Computed values

According to HSE06, the (10$\bar{1}$0) facet of InGeBr$_3$ (space group R$\bar{3}$) (8.4 Å thick film) has a conduction band minimum below the vacuum level of 3.08 eV. At the PBEsol level, a film with its surfaces parallel to the (110) planes of Al$_3$Pt$_2$Rh (about 8 Å thick, with titanium in place of the outermost aluminum) shows a computed band gap of 0.00 eV. According to vdW-DF3-opt2, HfTiTe4 (space group Imma) has a mean density of states in a window of roughly ±0.4 eV centred on E$_F$ of 0.434 states/eV per atom. According to PBEsol, Sc3CuZnCd2Si2 (space group Amm2) has an E$_f$ of -0.53 eV per atom. According to HSEsol, the (110) surface of Pd2Ag2Al (space group I4/mmm) (6.1 Å film) (remark: doubtful: it includes the strain energy of another functional's geometry) has a surface energy per unit area of 1.35 J/m2. At the HSE06 level, Sr2FeAsO6 (space group I4/m) (remark: not the ground state) shows a computed largest eigenvalue gap in the neighborhood of the Fermi level of 2.775 eV, a computed electronic gap between occupied and empty levels of 2.775 eV and a highest spin magnetic moment among all atomic sites of 4.156 μ_B. According to PET-OMat-S (machine-learned potential), a substitutional Hf impurity at the Zr site (Hf$_{\mathrm{Zr}}$) in ZrRb$_2$Cl$_2$I$_4$ (space group C2/m) (1 out of 4) has a substitutional energy of -0.01 eV. At the r2SCAN+SOC level, CoZn$_5$Hf$_6$N$_2$ (space group Cm) (small pair separation) (remark: doubtful: the average over energy may be far from the value at the Fermi level itself, and can even change the other way) shows a mean density of states in a window of roughly ±0.4 eV centred on E$_F$ of 0.545 states/eV per atom.